Simulation summary

formula & case & functional & remark & mean Born effective charge of Cd along a [e] & mean Born effective charge of Cd along b [e] & mean Born effective charge of Cd along c [e] & mean Born effective charge of Mg along a [e] & mean Born effective charge of Mg along b [e] & mean Born effective charge of Mg along c [e] \\
\hline
rock-salt MgO with 8 Cd for Mg in 16 formula units & one quasi-random cell, stress-free, space group P1, pseudocubic axes a ≤ b ≤ c & PBEsol on r2SCAN+rVV10 geometries & not checked against measurements & 2.31 & 2.31 & 2.30 & 2.15 & 2.15 & 2.17 \\